DFT results

At the HSE12s level, ZnIn4P4S in R3m shows a V/N of 24.7 Å^3/atom.
According to GAM, Ag3LiPd2Y6 in I4mm has a V/N of 24.6 Å^3/atom.